Relaxed structures from a DFT study of these cases:
- interstitial C in Al3Hf (I4/mmm)
- interstitial C next to a vacancy of Hf in Al3Hf (I4/mmm)
- C on Al's site in Al3Hf (I4/mmm)
- interstitial C next to a vacancy of Al in Al3Hf (I4/mmm)

They can include metastable forms and reference structures, such as a clean host or a free molecule. Learned potentials proposed many of the starting structures, and made any amorphous part.

A periodic cell (Al192CHf64), relaxed in r2SCAN:
257
Lattice="0 0 17.7043 0 15.692 8.8522 -15.692 0 8.8522" pbc="T T T"
Al -1.961 0 2.223
Al -7.854 0 4.438
Al -3.943 0 4.444
Hf -1.962 1.949 4.4
Al -3.923 3.918 4.43
Al 0 3.918 4.43
Hf -1.962 5.882 4.425
Al -0.002 7.846 4.426
Al -9.809 0 6.638
Al -5.887 0 6.641
Al -1.962 0 6.632
Al -7.848 1.964 6.641
Al -3.922 1.962 6.635
Al -0.001 1.962 6.635
Al -5.883 3.925 6.64
Al -1.962 3.921 6.634
Al -3.921 5.884 6.639
Al -0.002 5.884 6.639
Al -1.962 7.849 6.639
Hf -15.54 0 8.852
Hf -11.769 0 8.852
Hf -7.845 0 8.852
Hf -3.921 0 8.852
Hf -0.002 0 8.852
Al -13.667 2.013 8.852
Al -9.804 1.965 8.852
Al -5.884 1.961 8.852
Al -1.962 1.96 8.852
Hf -11.745 3.948 8.852
Hf -7.843 3.926 8.852
Hf -3.921 3.92 8.852
Hf -0.002 3.92 8.852
Al -9.798 5.895 8.852
Al -5.88 5.886 8.852
Al -1.962 5.884 8.852
Hf -7.843 7.847 8.852
Hf -3.919 7.849 8.852
Hf -0.004 7.849 8.852
Al -5.887 9.804 8.852
Al -1.962 9.821 8.852
Al -1.962 13.693 8.852
Al -13.682 0 11.094
Al -9.809 0 11.066
Al -5.887 0 11.063
Al -1.962 0 11.072
Al -15.641 1.973 11.081
Al -11.753 1.975 11.069
Al -7.848 1.964 11.063
Al -3.922 1.962 11.069
Al -0.001 1.962 11.069
Al -13.712 3.936 11.067
Al -9.801 3.932 11.068
Al -5.883 3.925 11.064
Al -1.962 3.921 11.07
Al -11.765 5.893 11.068
Al -7.841 5.889 11.065
Al -3.921 5.884 11.065
Al -0.002 5.884 11.065
Al -9.808 7.846 11.065
Al -5.88 7.846 11.065
Al -1.962 7.849 11.065
Al -7.85 9.799 11.068
Al -3.925 9.811 11.065
Al -5.903 11.756 11.067
Al -1.962 11.772 11.059
Al -3.974 13.719 11.081
Al -15.672 0 13.297
Al -11.761 0 13.29
Al -7.854 0 13.267
Al -3.943 0 13.26
Hf -1.962 1.949 13.304
Hf -13.718 1.967 13.283
Hf -9.808 1.967 13.278
Hf -5.897 1.967 13.273
Al -11.765 3.931 13.286
Al -7.85 3.931 13.271
Al -3.923 3.918 13.274
Al 0 3.918 13.274
Hf -13.734 5.884 13.278
Hf -9.808 5.892 13.278
Hf -5.881 5.884 13.278
Hf -1.962 5.882 13.28
Al -11.773 7.846 13.278
Al -7.842 7.846 13.278
Al -3.921 7.846 13.278
Al -0.002 7.846 13.278
Hf -9.808 9.8 13.278
Hf -5.881 9.808 13.278
Hf -1.962 9.81 13.277
Al -11.765 11.761 13.271
Al -7.85 11.761 13.286
Al -3.923 11.774 13.282
Al 0 11.774 13.282
Hf -9.808 13.725 13.278
Hf -5.897 13.725 13.283
Hf -1.962 13.743 13.252
Al -13.728 0 15.493
Al -9.806 0 15.49
Al -5.933 0 15.462
Al -1.962 0 15.482
Al -11.767 1.964 15.494
Al -7.862 1.975 15.488
Al -3.974 1.973 15.475
Al -13.732 3.925 15.492
Al -9.814 3.932 15.488
Al -5.903 3.936 15.489
Al -1.962 3.92 15.497
Al -11.774 5.889 15.491
Al -7.85 5.893 15.488
Al -3.925 5.881 15.491
Al -13.735 7.846 15.491
Al -9.808 7.846 15.491
Al -5.88 7.846 15.491
Al -1.962 7.843 15.492
Al -15.69 9.811 15.491
Al -11.765 9.799 15.488
Al -7.841 9.803 15.491
Al -3.921 9.808 15.491
Al -0.002 9.808 15.491
Al -13.712 11.756 15.489
Al -9.801 11.76 15.488
Al -5.883 11.767 15.492
Al -1.962 11.771 15.486
Al -11.753 13.717 15.488
Al -7.848 13.728 15.494
Al -3.922 13.73 15.487
Al -0.001 13.73 15.487
Hf -11.77 0 17.704
Hf -7.846 0 17.704
Hf -4.075 0 17.704
C -1.961 0 17.704
Al -13.731 1.961 17.704
Al -9.811 1.965 17.704
Al -5.948 2.013 17.704
Al -1.961 1.999 17.704
Hf -11.772 3.926 17.704
Hf -7.87 3.948 17.704
Hf -3.938 3.916 17.704
Al -13.735 5.886 17.704
Al -9.817 5.895 17.704
Al -5.887 5.888 17.704
Al -1.961 5.871 17.704
Hf -11.772 7.847 17.704
Hf -7.843 7.845 17.704
Hf -3.919 7.843 17.704
Hf -0.004 7.843 17.704
Al -13.728 9.804 17.704
Al -9.798 9.797 17.704
Al -5.88 9.806 17.704
Al -1.961 9.808 17.704
Hf -11.745 11.744 17.704
Hf -15.677 11.776 17.704
Hf -7.843 11.766 17.704
Hf -3.921 11.772 17.704
Hf -0.002 11.772 17.704
Al -13.667 13.679 17.704
Al -9.804 13.727 17.704
Al -5.884 13.731 17.704
Al -1.961 13.732 17.704
Al -13.728 0 19.916
Al -9.806 0 19.919
Al -5.933 0 19.946
Al -11.767 1.964 19.915
Al -7.862 1.975 19.921
Al -3.974 1.973 19.934
Al -13.732 3.925 19.917
Al -9.814 3.932 19.92
Al -5.903 3.936 19.919
Al -1.961 3.92 19.912
Al -11.774 5.889 19.917
Al -7.85 5.893 19.921
Al -3.925 5.881 19.917
Al -13.735 7.846 19.918
Al -9.808 7.846 19.918
Al -5.88 7.846 19.918
Al -1.961 7.843 19.917
Al -15.69 9.811 19.917
Al -11.765 9.799 19.921
Al -7.841 9.803 19.917
Al -3.921 9.808 19.917
Al -0.002 9.808 19.917
Al -13.712 11.756 19.919
Al -9.801 11.76 19.92
Al -5.883 11.767 19.917
Al -1.961 11.771 19.922
Al -15.641 13.719 19.934
Al -11.753 13.717 19.921
Al -7.848 13.728 19.915
Al -3.922 13.73 19.921
Al -0.001 13.73 19.921
Al -15.672 0 22.112
Al -11.761 0 22.119
Hf -13.718 1.967 22.125
Hf -9.808 1.967 22.13
Hf -5.897 1.967 22.135
Al -11.765 3.931 22.123
Al -7.85 3.931 22.138
Hf -13.734 5.884 22.13
Hf -9.808 5.892 22.13
Hf -5.881 5.884 22.131
Al -11.773 7.846 22.13
Al -7.842 7.846 22.13
Al -3.921 7.846 22.13
Hf -13.734 9.808 22.131
Hf -9.808 9.8 22.13
Hf -5.881 9.808 22.13
Hf -1.961 9.81 22.132
Al -11.765 11.761 22.138
Al -7.85 11.761 22.123
Al -3.923 11.774 22.126
Al 0 11.774 22.126
Hf -13.718 13.725 22.135
Hf -9.808 13.725 22.13
Hf -5.897 13.725 22.125
Hf -1.961 13.743 22.157
Al -13.682 0 24.315
Al -15.641 1.973 24.327
Al -11.753 1.975 24.34
Al -13.712 3.936 24.341
Al -9.801 3.932 24.341
Al -15.69 5.881 24.344
Al -11.765 5.893 24.34
Al -7.841 5.889 24.343
Al -13.735 7.846 24.343
Al -9.808 7.846 24.343
Al -5.88 7.846 24.343
Al -11.774 9.803 24.343
Al -7.85 9.799 24.34
Al -3.925 9.811 24.344
Al -13.732 11.767 24.344
Al -9.814 11.76 24.341
Al -5.903 11.756 24.341
Al -1.961 11.772 24.349
Al -11.767 13.728 24.346
Al -7.862 13.717 24.34
Al -3.974 13.719 24.327
Hf -15.677 3.916 26.556
Al -13.728 5.888 26.556
Hf -11.772 7.845 26.556
Al -13.735 9.806 26.556
Al -9.817 9.797 26.556
Hf -7.87 11.744 26.556
Hf -11.772 11.766 26.556
Hf -3.938 11.776 26.556
Al -13.731 13.731 26.556
Al -9.811 13.727 26.556
Al -5.948 13.679 26.556
Al -15.69 5.881 28.769
Al -13.735 7.846 28.77
Al -11.774 9.803 28.77
Al -13.732 11.767 28.769
Al -9.814 11.76 28.772
Al -11.767 13.728 28.767
Al -7.862 13.717 28.773
Hf -13.734 9.808 30.982
Hf -13.718 13.725 30.977
Al -15.641 13.719 33.179

A periodic cell (Al192CHf63), relaxed in r2SCAN:
256
Lattice="0 0 17.7043 0 15.692 8.8522 -15.692 0 8.8522" pbc="T T T"
Al -1.936 0 2.145
Al -7.851 0 4.433
Al -3.939 0 4.39
Hf -1.949 1.942 4.367
Al -3.917 3.915 4.426
Al 0 7.846 4.426
Al -9.811 0 6.638
Al -5.88 0 6.635
Al -1.958 0 6.618
Al -7.848 1.96 6.64
Al -3.917 1.955 6.626
Al 0 1.957 6.625
Al -5.88 3.92 6.64
Al -1.955 3.92 6.629
Al -3.922 5.881 6.639
Al -0.001 5.886 6.638
Al -1.963 7.847 6.641
Hf -11.77 0 8.852
Hf -7.843 0 8.852
Hf -3.916 0 8.852
Hf -0.001 0 8.852
Al -9.816 1.959 8.852
Al -5.879 1.959 8.852
Al -1.958 1.956 8.852
Hf -11.801 3.891 8.852
Hf -7.847 3.917 8.852
Hf -3.915 3.915 8.852
Hf -0.002 3.919 8.852
Al -9.816 5.873 8.852
Al -5.882 5.879 8.852
Al -1.96 5.882 8.852
Hf -7.845 7.843 8.852
Hf -3.922 7.843 8.852
Hf 0 7.847 8.852
Al -5.878 9.814 8.852
Al -1.967 9.812 8.852
Al -1.782 13.738 8.852
Al -1.967 11.755 11.048
Al -13.675 0 11.073
Al -9.811 0 11.066
Al -5.88 0 11.069
Al -1.958 0 11.087
Al -11.766 1.971 11.06
Al -7.848 1.96 11.064
Al -3.917 1.955 11.078
Al 0 1.957 11.079
Al -15.647 2.066 11.082
Al -13.699 3.949 11.067
Al -9.807 3.923 11.061
Al -5.88 3.92 11.064
Al -1.955 3.92 11.076
Al -11.761 5.894 11.063
Al -7.845 5.882 11.062
Al -3.922 5.881 11.065
Al -0.001 5.886 11.066
Al -9.806 7.844 11.064
Al -5.882 7.845 11.064
Al -1.963 7.847 11.064
Al -7.847 9.803 11.065
Al -3.926 9.808 11.061
Al -5.895 11.762 11.062
Al -3.966 13.716 11.069
Al -15.671 0 13.217
Hf -1.949 13.75 13.22
Al -11.761 0 13.262
Al -7.851 0 13.271
Al -3.939 0 13.314
Hf -1.949 1.942 13.337
Hf -13.727 1.962 13.263
Hf -9.805 1.966 13.279
Hf -5.893 1.966 13.277
Al -15.69 3.93 13.273
Al -11.767 3.926 13.284
Al -7.848 3.928 13.267
Al -3.917 3.915 13.278
Hf -13.726 5.893 13.283
Hf -9.806 5.887 13.278
Hf -5.881 5.881 13.279
Hf -1.965 5.89 13.277
Al -11.763 7.846 13.278
Al -7.841 7.846 13.278
Al -3.927 7.846 13.278
Al 0 7.846 13.278
Hf -13.726 9.799 13.274
Hf -9.806 9.805 13.278
Hf -5.881 9.811 13.278
Hf -1.965 9.802 13.28
Al -7.848 11.764 13.289
Al -3.917 11.777 13.278
Hf -9.805 13.726 13.277
Hf -5.893 13.726 13.28
Al -13.73 0 15.482
Al -9.807 0 15.489
Al -5.92 0 15.474
Al -11.77 1.957 15.488
Al -7.857 1.971 15.49
Al -3.966 1.976 15.487
Al -13.737 3.922 15.487
Al -9.813 3.927 15.489
Al -5.895 3.93 15.495
Al -1.967 3.937 15.508
Al -11.769 5.885 15.491
Al -7.847 5.889 15.491
Al -3.926 5.884 15.495
Al -13.727 7.844 15.491
Al -9.806 7.848 15.492
Al -5.882 7.847 15.493
Al -1.963 7.845 15.493
Al -15.687 9.801 15.483
Al -11.761 9.798 15.493
Al -7.845 9.81 15.494
Al -3.922 9.811 15.491
Al -0.001 9.806 15.49
Al -13.699 11.743 15.489
Al -9.807 11.769 15.495
Al -5.88 11.772 15.492
Al -1.955 11.772 15.481
Al -11.766 13.721 15.496
Al -7.848 13.732 15.492
Al -3.917 13.737 15.479
Al 0 13.735 15.477
Al -1.936 0 15.559
Hf -11.774 0 17.704
Hf -7.843 0 17.704
Hf -3.994 0 17.704
C -1.846 0 17.704
Al -13.735 1.959 17.704
Al -9.81 1.961 17.704
Al -5.927 1.997 17.704
Al -1.782 1.954 17.704
Hf -11.774 3.92 17.704
Hf -7.864 3.938 17.704
Hf -3.908 3.891 17.704
Al -13.733 5.883 17.704
Al -9.812 5.888 17.704
Al -5.878 5.878 17.704
Al -1.967 5.88 17.704
Hf -11.765 7.842 17.704
Hf -7.845 7.849 17.704
Hf -3.922 7.849 17.704
Hf 0 7.845 17.704
Al -13.711 9.794 17.704
Al -9.816 9.819 17.704
Al -5.882 9.813 17.704
Al -1.96 9.81 17.704
Hf -15.654 11.719 17.704
Hf -11.801 11.801 17.704
Hf -7.847 11.775 17.704
Hf -3.915 11.777 17.704
Hf -0.002 11.773 17.704
Al -9.816 13.733 17.704
Al -5.879 13.733 17.704
Al -1.958 13.736 17.704
Al -13.895 13.876 17.704
Al -13.73 0 19.926
Al -9.807 0 19.919
Al -5.92 0 19.935
Al -11.77 1.957 19.921
Al -7.857 1.971 19.919
Al -3.966 1.976 19.922
Al -13.737 3.922 19.921
Al -9.813 3.927 19.92
Al -5.895 3.93 19.914
Al -1.967 3.937 19.901
Al -11.769 5.885 19.918
Al -7.847 5.889 19.917
Al -3.926 5.884 19.914
Al -13.727 7.844 19.918
Al -9.806 7.848 19.916
Al -5.882 7.847 19.916
Al -1.963 7.845 19.916
Al -15.687 9.801 19.926
Al -11.761 9.798 19.916
Al -7.845 9.81 19.914
Al -3.922 9.811 19.918
Al -0.001 9.806 19.918
Al -13.699 11.743 19.92
Al -9.807 11.769 19.914
Al -5.88 11.772 19.917
Al -1.955 11.772 19.928
Al -15.647 13.626 19.934
Al -11.766 13.721 19.913
Al -7.848 13.732 19.916
Al -3.917 13.737 19.93
Al 0 13.735 19.932
Al -11.761 0 22.147
Hf -13.727 1.962 22.145
Hf -9.805 1.966 22.129
Hf -5.893 1.966 22.132
Al -15.69 3.93 22.136
Al -11.767 3.926 22.124
Al -7.848 3.928 22.141
Hf -13.726 5.893 22.126
Hf -9.806 5.887 22.13
Hf -5.881 5.881 22.13
Hf -1.965 5.89 22.132
Al -11.763 7.846 22.13
Al -7.841 7.846 22.13
Al -3.927 7.846 22.13
Hf -13.726 9.799 22.135
Hf -9.806 9.805 22.13
Hf -5.881 9.811 22.131
Hf -1.965 9.802 22.129
Al -15.69 11.762 22.125
Al -11.767 11.766 22.137
Al -7.848 11.764 22.12
Al -3.917 11.777 22.131
Hf -13.727 13.73 22.115
Hf -9.805 13.726 22.131
Hf -5.893 13.726 22.129
Al -15.671 0 22.191
Hf -1.949 13.75 22.189
Al -13.675 0 24.335
Al -11.766 1.971 24.348
Al -15.647 2.066 24.327
Al -13.699 3.949 24.341
Al -9.807 3.923 24.347
Al -15.687 5.891 24.335
Al -11.761 5.894 24.345
Al -7.845 5.882 24.347
Al -13.727 7.848 24.343
Al -9.806 7.844 24.345
Al -5.882 7.845 24.345
Al -11.769 9.807 24.343
Al -7.847 9.803 24.343
Al -3.926 9.808 24.347
Al -13.737 11.77 24.34
Al -9.813 11.765 24.341
Al -5.895 11.762 24.347
Al -11.77 13.735 24.34
Al -7.857 13.721 24.342
Al -3.966 13.716 24.339
Al -1.967 11.755 24.36
Al -13.895 1.816 26.556
Hf -15.654 3.973 26.556
Al -13.711 5.898 26.556
Hf -11.765 7.85 26.556
Al -13.733 9.809 26.556
Al -9.812 9.804 26.556
Hf -11.774 11.772 26.556
Hf -7.864 11.754 26.556
Hf -3.908 11.801 26.556
Al -13.735 13.733 26.556
Al -9.81 13.731 26.556
Al -5.927 13.695 26.556
Al -15.687 5.891 28.778
Al -13.727 7.848 28.77
Al -11.769 9.807 28.77
Al -13.737 11.77 28.773
Al -9.813 11.765 28.772
Al -11.77 13.735 28.773
Al -7.857 13.721 28.771
Al -15.69 11.762 30.988
Al -11.767 11.766 30.976
Hf -13.727 13.73 30.997
Al -15.647 13.626 33.179

A periodic cell (Al191CHf64), relaxed in r2SCAN:
256
Lattice="0 0 17.7043 0 15.692 8.8522 -15.692 0 8.8522" pbc="T T T"
Al -0.018 1.944 2.222
Al -7.849 0.003 4.428
Hf -5.884 1.961 4.425
Hf -1.962 1.973 4.447
Al -3.926 3.926 4.428
Hf -1.962 5.885 4.426
Al -3.928 0.005 4.489
Al -9.812 0.001 6.641
Al -5.892 0.006 6.648
Al -7.851 1.963 6.64
Al -3.929 1.969 6.648
Al -5.886 3.928 6.64
Al -1.962 3.929 6.643
Al -3.924 5.889 6.641
Al 0.001 5.889 6.641
Al -1.962 7.857 6.641
Al -0.018 9.825 6.63
Al -1.962 0.011 6.662
Hf -7.85 0.001 8.852
Hf -3.928 0.005 8.852
Al -13.828 1.864 8.852
Al -9.82 1.956 8.852
Al -5.888 1.965 8.852
Al -1.962 1.965 8.852
Hf -11.799 3.893 8.852
Hf -7.847 3.924 8.852
Hf -3.924 3.927 8.852
Hf 0.001 3.927 8.852
Al -9.808 5.885 8.852
Al -5.879 5.897 8.852
Al -1.962 5.893 8.852
Hf -7.816 7.876 8.852
Hf -3.913 7.86 8.852
Hf -0.01 7.86 8.852
Al -1.962 9.831 8.852
Al -5.787 9.905 8.852
Hf -3.614 12.078 8.852
Hf -0.309 12.078 8.852
C -1.961 13.731 8.852
Hf -0.309 15.383 8.852
Al -1.961 0.011 11.042
Al -9.812 0.001 11.063
Al -5.892 0.006 11.056
Al -11.786 1.95 11.061
Al -7.851 1.963 11.064
Al -3.929 1.969 11.056
Al -13.742 3.906 11.061
Al -9.811 3.922 11.059
Al -5.886 3.928 11.064
Al -1.961 3.929 11.062
Al -11.77 5.881 11.059
Al -7.845 5.888 11.059
Al -3.924 5.889 11.063
Al 0.001 5.889 11.063
Al -9.804 7.847 11.059
Al -5.873 7.863 11.061
Al -1.962 7.857 11.063
Al -7.829 9.819 11.061
Al -3.905 9.825 11.075
Al -0.018 9.825 11.075
Al -5.867 11.787 11.075
Al -1.962 11.774 11.215
Al -3.918 13.731 11.215
Al -0.005 13.731 11.215
Al -1.961 15.687 11.215
Al -3.928 0.005 13.215
Al -15.687 0.005 13.342
Al -11.766 0.003 13.28
Al -7.849 0.003 13.276
Hf -13.731 1.961 13.277
Hf -9.808 1.963 13.278
Hf -5.884 1.961 13.279
Hf -1.962 1.973 13.258
Al -15.689 3.926 13.28
Al -11.77 3.922 13.283
Al -7.845 3.922 13.274
Al -3.926 3.926 13.276
Hf -13.729 5.885 13.278
Hf -9.808 5.885 13.278
Hf -5.886 5.885 13.278
Hf -1.962 5.885 13.278
Al -15.689 7.843 13.276
Al -11.77 7.847 13.274
Al -7.845 7.847 13.283
Al -3.926 7.843 13.28
Hf -13.731 9.808 13.279
Hf -9.808 9.806 13.278
Hf -5.884 9.808 13.277
Hf -1.962 9.796 13.299
Al -11.766 11.766 13.276
Al -7.849 11.766 13.28
Al -3.928 11.764 13.342
Hf -9.808 13.731 13.278
Hf -5.896 13.731 13.299
Hf -1.962 13.731 13.342
Al -13.723 0.006 15.5
Al -9.803 0.001 15.493
Al -7.829 1.95 15.496
Al -3.905 1.944 15.482
Al -0.018 1.944 15.482
Al -15.686 1.969 15.5
Al -11.764 1.963 15.493
Al -13.729 3.928 15.493
Al -9.804 3.922 15.497
Al -5.873 3.906 15.496
Al -1.962 3.912 15.493
Al -11.77 5.888 15.497
Al -7.845 5.881 15.497
Al -3.924 5.88 15.493
Al 0.001 5.88 15.493
Al -9.811 7.847 15.497
Al -5.886 7.841 15.493
Al -1.962 7.84 15.495
Al -13.742 7.863 15.496
Al -11.786 9.819 15.496
Al -7.851 9.806 15.493
Al -3.929 9.8 15.5
Al -13.748 11.787 15.482
Al -9.812 11.768 15.493
Al -5.892 11.763 15.5
Al -1.962 11.758 15.515
Al -11.78 13.731 15.493
Al -7.852 13.731 15.495
Al -3.934 13.731 15.515
Hf -15.687 0.005 17.704
Hf -11.765 0.001 17.704
Al -5.787 1.864 17.704
Al -1.961 1.938 17.704
Al -13.727 1.965 17.704
Al -9.795 1.956 17.704
Hf -11.768 3.924 17.704
Hf -7.816 3.893 17.704
Hf -3.913 3.909 17.704
Hf -0.01 3.909 17.704
Al -13.736 5.897 17.704
Al -9.808 5.885 17.704
Al -5.879 5.872 17.704
Al -1.961 5.876 17.704
Hf -7.847 7.845 17.704
Hf -3.924 7.842 17.704
Hf 0.001 7.842 17.704
Hf -11.799 7.876 17.704
Al -9.82 9.813 17.704
Al -5.888 9.804 17.704
Al -1.961 9.804 17.704
Al -13.828 9.905 17.704
Hf -11.783 11.779 17.704
Hf -7.85 11.768 17.704
Hf -3.928 11.764 17.704
Al -13.754 13.731 17.704
Al -9.816 13.731 17.704
Al -5.888 13.731 17.704
Al -1.961 13.731 17.704
Hf -11.783 15.682 17.704
Al -13.723 0.006 19.908
Al -9.803 0.001 19.915
Al -7.829 1.95 19.913
Al -3.905 1.944 19.927
Al -15.686 1.969 19.908
Al -11.764 1.963 19.916
Al -13.729 3.928 19.916
Al -9.804 3.922 19.911
Al -5.873 3.906 19.913
Al -1.961 3.912 19.916
Al -11.77 5.888 19.911
Al -7.845 5.881 19.911
Al -3.924 5.88 19.915
Al 0.001 5.88 19.915
Al -9.811 7.847 19.911
Al -5.886 7.841 19.916
Al -1.961 7.84 19.914
Al -13.742 7.863 19.913
Al -11.786 9.819 19.913
Al -7.851 9.806 19.916
Al -3.929 9.8 19.908
Al -13.748 11.787 19.927
Al -9.812 11.768 19.915
Al -5.892 11.763 19.908
Al -1.961 11.758 19.894
Al -11.78 13.731 19.916
Al -7.852 13.731 19.914
Al -3.934 13.731 19.894
Al -13.748 15.674 19.927
Al -15.687 0.005 22.067
Al -11.766 0.003 22.128
Hf -13.731 1.961 22.131
Hf -9.808 1.963 22.13
Al -15.689 3.926 22.128
Al -11.77 3.922 22.126
Al -7.845 3.922 22.135
Hf -13.729 5.885 22.13
Hf -9.808 5.885 22.13
Hf -5.886 5.885 22.13
Al -15.689 7.843 22.133
Al -11.77 7.847 22.135
Al -7.845 7.847 22.126
Al -3.926 7.843 22.128
Hf -13.731 9.808 22.129
Hf -9.808 9.806 22.13
Hf -5.884 9.808 22.131
Hf -1.961 9.796 22.11
Al -11.766 11.766 22.133
Al -7.849 11.766 22.128
Al -3.928 11.764 22.067
Hf -9.808 13.731 22.13
Hf -5.896 13.731 22.11
Hf -1.961 13.731 22.067
Al -15.687 11.764 22.194
Hf -13.719 13.731 22.151
Al -1.961 11.774 24.194
Al -3.918 13.731 24.194
Al -0.005 13.731 24.194
Al -1.961 15.687 24.194
Al -11.786 1.95 24.348
Al -13.742 3.906 24.348
Al -9.811 3.922 24.349
Al -11.77 5.881 24.349
Al -7.845 5.888 24.349
Al -13.729 7.841 24.345
Al -9.804 7.847 24.349
Al -5.873 7.863 24.348
Al -11.764 9.806 24.345
Al -7.829 9.819 24.348
Al -3.905 9.825 24.334
Al -9.803 11.768 24.346
Al -5.867 11.787 24.334
Al -11.763 13.731 24.347
Al -7.835 13.731 24.345
Al -5.867 15.674 24.334
Al -15.686 9.8 24.352
Al -13.723 11.763 24.352
Al -15.681 13.731 24.367
Al -13.736 5.872 26.556
Hf -11.768 7.845 26.556
Al -13.727 9.804 26.556
Al -9.795 9.813 26.556
Hf -15.687 11.764 26.556
Hf -11.765 11.768 26.556
Hf -7.832 11.779 26.556
Al -13.727 13.731 26.556
Al -9.799 13.731 26.556
Al -5.861 13.731 26.556
Hf -3.614 15.383 26.556
Hf -7.832 15.682 26.556
Al -15.681 13.731 28.746
Al -13.729 7.841 28.768
Al -15.686 9.8 28.761
Al -11.764 9.806 28.768
Al -13.723 11.763 28.761
Al -9.803 11.768 28.767
Al -11.763 13.731 28.766
Al -7.835 13.731 28.768
Al -5.867 15.674 28.779
Al -15.687 11.764 30.919
Hf -13.719 13.731 30.962
Al -13.748 15.674 33.186
